the gas-phase dissociative ionization e⁻ + RhCp(NH3) → RhCp⁺ + NH3 + 2 e⁻ was studied in r2SCAN-D4//ωB97X-D3(BJ) (remark: not checked against measurements), where its thermochemical threshold at 0 K equals 7.66 eV.
Within CCSD(T)//ωB97X-D3(BJ), the gas-phase ion-pair formation e⁻ + SnH2(NMe2) → SnH(NMe2)⁺ + H⁻ + e⁻ (remark: not checked against measurements) is found to have a thermochemical threshold at 0 K of 8.56 eV.
the gas-phase dissociative ionization e⁻ + 1,3-C4F6 → CF2CFCCF2⁺ + F + 2 e⁻ (parent molecule: hexafluoro-1,3-butadiene) was studied in r2SCAN-D4//ωB97X-D3(BJ), where its thermochemical threshold at 0 K equals 12.75 eV.
Within PBE0-D3(BJ)//ωB97X-D3(BJ), the gas-phase dissociative electron attachment e⁻ + AlMe3(NH3) → AlMe2(NH3) + CH3⁻ (remark: not checked against measurements) is found to have a thermochemical threshold at 0 K of 3.58 eV.
the gas-phase dissociative electron attachment e⁻ + Al(tBu)3 → Al(tBu)2 + tBu⁻ was studied in ωB97M-V//ωB97X-D3(BJ) (remark: not checked against measurements), where its thermochemical threshold at 0 K equals 3.05 eV.
Within CCSD(T)//ωB97X-D3(BJ), the formation of the SiCl(C$_2$H$_4$)⁺/Cl⁻ ion pair (cation rearranged) in electron collisions with free SiCl$_2$(C$_2$H$_4$) molecules (remark: not checked against measurements) is found to have a thermochemical threshold at 0 K of 8.24 eV.
the gas-phase ion-pair formation e⁻ + Ir(MeCp)(cod) → Ir(MeCp)⁻ + cod⁺ + e⁻ (cod: 1,5-cyclooctadiene) was studied in ωB97M-V//ωB97X-D3(BJ) (remark: not checked against measurements), where its thermochemical threshold at 0 K equals 12.68 eV.
the gas-phase dissociative ionization e⁻ + Hf(NMe2)2(OH) → Hf(NMe2)2 + OH⁺ + 2 e⁻ was studied in B2GP-PLYP-D3(BJ)//ωB97X-D3(BJ) (remark: not checked against measurements), where its thermochemical threshold at 0 K equals 18.37 eV.
Within B2GP-PLYP-D3(BJ)//ωB97X-D3(BJ), Se(NH$_2$)⁺ formation from gas-phase SeCl(NH$_2$) (e⁻ + SeCl(NH$_2$) → Se(NH$_2$)⁺ + Cl + 2e⁻) (remark: not checked against measurements) is found to have a thermochemical threshold at 0 K of 11.04 eV.
the gas-phase dissociative electron attachment e⁻ + Ta(CH2Ph)Cl4 → TaCl4⁻ + CH2Ph was studied in r2SCAN-D4//ωB97X-D3(BJ) (remark: not checked against measurements; a ground state's spin is unsure), where its thermochemical threshold at 0 K equals 0.19 eV.
Within ωB97M-V//ωB97X-D3(BJ), the gas-phase dissociative electron attachment e⁻ + GaPhCl2 → GaCl2 + Ph⁻ (remark: not checked against measurements) is found to have a thermochemical threshold at 0 K of 2.55 eV.
the gas-phase ion-pair formation e⁻ + ZnH(OtBu) → ZnH⁻ + OtBu⁺ (rearranged) + e⁻ was studied in CCSD(T)//ωB97X-D3(BJ) (remark: not checked against measurements), where its thermochemical threshold at 0 K equals 9.19 eV.
Within B2GP-PLYP-D3(BJ)//ωB97X-D3(BJ), the gas-phase dissociative ionization e⁻ + BH(NMe2) → BH⁺ + NMe2 + 2 e⁻ (remark: not checked against measurements) is found to have a thermochemical threshold at 0 K of 14.27 eV.
dissociative ionization of gaseous CoF$_2$(OH) into CoF(OH) + F⁺ + 2 e⁻ by electron impact was studied in B2GP-PLYP-D3(BJ)//ωB97X-D3(BJ) (remark: not checked against measurements; an electronic state is unsure), where its thermochemical threshold at 0 K equals 20.37 eV.
non-resonant production of the As⁺/S⁻ ion pair by electron impact on gaseous AsS was studied in ωB97M-V//ωB97X-D3(BJ) (remark: not checked against measurements; an atom's spin-orbit lowering may be too small), where its thermochemical threshold at 0 K equals 11.46 eV.
the gas-phase dissociative ionization e⁻ + AuMe2(PMe3) → AuMe2⁺ + PMe3 + 2 e⁻ was studied in B2GP-PLYP-D3(BJ)//ωB97X-D3(BJ) (remark: not checked against measurements), where its thermochemical threshold at 0 K equals 8.54 eV.
dissociative ionization of gaseous CHClBr$_2$ into CHBr$_2$ + Cl⁺ + 2 e⁻ by electron impact was studied in ωB97M-V//ωB97X-D3(BJ), where its thermochemical threshold at 0 K equals 16.20 eV.
Within ωB97M-V//ωB97X-D3(BJ), the gas-phase dissociative ionization e⁻ + MoSF3 → MoSF2⁺ + F + 2 e⁻ (remark: not checked against measurements) is found to have a thermochemical threshold at 0 K of 13.59 eV.
the gas-phase dissociative electron attachment e⁻ + SiH3(nBu) → SiH2(nBu) + H⁻ was studied in r2SCAN-D4//ωB97X-D3(BJ) (remark: not checked against measurements), where its thermochemical threshold at 0 K equals 3.07 eV.
Within PBE0-D3(BJ)//ωB97X-D3(BJ), the gas-phase dissociative electron attachment e⁻ + SiCl(NMe2)3 → Si(NMe2)3⁻ + Cl (remark: not checked against measurements) is found to have a thermochemical threshold at 0 K of 4.09 eV.
Within B2GP-PLYP-D3(BJ)//ωB97X-D3(BJ), dissociative electron attachment to gas-phase SiHBrI$_2$ yielding H⁻ and SiBrI$_2$ (remark: not checked against measurements) is found to have a thermochemical threshold at 0 K of 2.96 eV.
Within PBE0-D3(BJ)//ωB97X-D3(BJ), dissociative electron attachment to gas-phase SnH$_2$(vinyl) yielding C$_2$H$_3$⁻ and neutral SnH$_2$ (remark: not checked against measurements) is found to have a thermochemical threshold at 0 K of 1.57 eV.
Within CCSD(T)//ωB97X-D3(BJ), the gas-phase dissociative ionization e⁻ + TaF5 → TaF4 + F⁺ + 2 e⁻ (remark: not checked against measurements) is found to have a thermochemical threshold at 0 K of 23.34 eV.
Within ωB97M-V//ωB97X-D3(BJ), the gas-phase dissociative electron attachment e⁻ + APTES → CH3CH2OSi(CH2CH2)(OCH2CH3)2 + CH2NH2⁻ (parent molecule: (3-aminopropyl)triethoxysilane) (remark: not checked against measurements) is found to have a thermochemical threshold at 0 K of 3.93 eV.